DFT results

## C1 N1 Nb1 Ta1 (Cm), Cm configuration, 62% heteroatomic pairs
PW91 results
remark: doubtful: it includes the strain energy of another functional's geometry
ΔE_f: -0.87 eV atom⁻¹

## Ca1 Ga2 Pb2 Zr1 (Amm2)
PBEsol results
remark: doubtful: it includes the strain energy of another functional's geometry
ΔE_f: -0.26 eV atom⁻¹

## B1 Ti2 (Fd-3m)
LAK results
remark: doubtful: it includes the strain energy of another functional's geometry
ΔE_f: -0.24 eV atom⁻¹

## Cd1 O4 Sn3 (P4mm)
r2SCAN+rVV10 results
remark: doubtful: it includes the strain energy of another functional's geometry
ΔE_f: -1.27 eV atom⁻¹

## Sr5V3Ni2O15 (P-3m1)
PBE+U results
ΔE_f: -2.56 eV atom⁻¹

## Br2 I1 K3 (P-6m2)
MS2 results
remark: doubtful: it includes the strain energy of another functional's geometry
ΔE_f: -1.80 eV atom⁻¹

## O5 Ta2 (Pbam)
RPBE results
remark: doubtful: it includes the strain energy of another functional's geometry
ΔE_f: -2.71 eV atom⁻¹
lab value: O5 Ta2 (phase not stated): formation enthalpy = -489 kcal/mol (298 K)

## As3 Ga5 In1 Sb3 (P3m1)
PET-OMat-S+D3(BJ) (machine-learned potential) results
ΔE_f: -0.14 eV atom⁻¹

## ordered Cd0.5Hg0.5Se (P-4m2)
LDA results
ΔE_f: -0.36 eV atom⁻¹

## Co2 Ge1 Ni2 Si1 (P3m1)
LDA results
ΔE_f: -0.33 eV atom⁻¹

## S4 Sn1 Zr1 (P-4m2)
SevenNet-l3i5 (machine-learned potential) results
ΔE_f: -0.73 eV atom⁻¹

## CdIn4As4Te (R3m)
PBE results
ΔE_f: -0.26 eV atom⁻¹

## Na1 O3 W1 (Pm-3m)
r2SCAN results
ΔE_f: -2.28 eV atom⁻¹

## Cu1 Ni1 Sn2 (Pnnm)
PBE results
ΔE_f: -0.13 eV atom⁻¹

## Al1 O3 Y1 (R-3c)
PBE results
ΔE_f: -3.31 eV atom⁻¹
lab value: Al1 O3 Y1 (perovskite, Pnma): formation enthalpy = -1813.4 kJ/mol (298 K)

## Re1 S1 Se3 W1 (P3m1)
PBE+D3(BJ) results
ΔE_f: -0.40 eV atom⁻¹

## O6 Sn1 Sr2 Ti1 (Pmm2)
PBEsol results
ΔE_f: -2.76 eV atom⁻¹

## Mg3MnFe2 (Fd-3m)
PBE results
ΔE_f: 0.08 eV atom⁻¹

## Al1 Sb1 (P63/mmc)
PBEsol results
ΔE_f: 0.01 eV atom⁻¹
lab value: Al1 Sb1 (F-43m): formation enthalpy = -50.2 kJ/mol

## Mo1 Si6 Ta1 W1 (Cm)
PBEsol results
ΔE_f: -0.51 eV atom⁻¹

## C1 Sn1 (P3m1)
PW91 results
remark: doubtful: it includes the strain energy of another functional's geometry
ΔE_f: 0.79 eV atom⁻¹

## Cu1 Pt1 W6 (Pm-3)
PET-OMat-S (machine-learned potential) results
ΔE_f: 0.15 eV atom⁻¹

## ordered In0.5Al0.5P (P3m1)
PBEsol results
ΔE_f: -0.36 eV atom⁻¹

## Co1 Ni3 Si8 (R-3m)
MACE-MPA-0 (machine-learned potential) results
ΔE_f: -0.40 eV atom⁻¹